First-principles data

With WC, we obtain for ScReNi4 (#216) a net magnetic moment of 0.44 μB per atom.